Computed values

Fe<sub>7</sub>Si<sub>2</sub> (P-3m1, no. 164) | DFT-r2SCAN | crystal density: 7.30 g/cm³ | decomposition energy ΔE<sub>d</sub> (compound minus competing phases): -2 meV/atom | atomisation energy per atom: 4.87 eV per atom | electronic density of states at the Fermi level N(E<sub>F</sub>): 0.50 per eV per atom